Calculated properties

1. MgCuW2O8 [P2]: PBE mean distance from the Cu site to its 6 nearest neighbours 2.110 Å